DFT results

formula	case	functional	remark	decades of uptake selectivity, TiN(100) over Si3N4, at 150 °C	decades of uptake selectivity, TiN(100) over Si3N4, at 250 °C	decades of uptake selectivity, TiN(100) over Si3N4, at 350 °C
bare TiN(100) versus amorphous Si3N4 with 4.3 NH2 and 4.3 NH per nm²	initial uptake of tricarbonyl(2,3-dimethylbutadiene)ruthenium after the inhibitor butanethiol (100 Pa; a full layer wherever it stays), precursor at 10 Pa	transition-state theory on r2SCAN+rVV10 (no better than guessing on published processes)	this method missed its lab check on sticking probabilities; first steps on ideal surfaces, not a film's selectivity; one patch of a glass that a learned potential made; the slab has a lower form; this approach missed its lab check on selectivity; uptake on TiN(100) may be too low	-46.4	-38.1	-32.5